Simulation summary

crystal, space group, theory, calculated direct band gap [eV], experiment
orthorhombic Sb2Se3, "Pnma, orthorhombic", HSE06, 1.43, "smallest direct gap = 1.17 eV (orthorhombic, 298 K)"
PbHg2F6, Immm, HSE06, 4.04, -